| Formula | Space group | Case | Functional | Formation enthalpy [eV] |
|---|---|---|---|---|
| SnGe11 | C222 | neutral Ge vacancy (site 4 of 5), 24-atom cell, Sn-rich | DFT (LDA) | 2.36 |